DFT (r2SCAN) gives RbTlP₂Se₆ (Imm2) an electronic permittivity of 6.44. DFT (r2SCAN) gives Li2Sr3SnSb4 (I-42d) a volume of 29.1 Å³/atom.